First-principles data

formula, space group, system, method, result, experiment
TiPt₂CoGe₂, "P6̄m2, hexagonal", at 3 GPa, PBEsol, length of lattice vector a 4.286 Å; unit-cell parameter c 5.276 Å; theoretical density 12.71 g/cm^3; mean nearest-neighbour distance 2.527 Å; shortest Co–X distance (X in the first shell) 2.475 Å; longest Co bond length in the first coordination shell 2.803 Å, -
PuTl₃, "Pm3̄m, cubic", +1.5% biaxial strain in the (111) plane, PBEsol, length of lattice vector a 4.718 Å; theoretical density 13.56 g/cm^3; mean nearest-neighbour distance 3.309 Å; shortest Tl–X distance (X in the first shell) 3.309 Å; longest Tl bond length in the first coordination shell 3.362 Å; strain component in the direction normal to (111) -0.917 %, "unstrained PuTl3 (disordered Mg type, P63/mmc): density 12.4 g/cm³ (from X-ray cell)"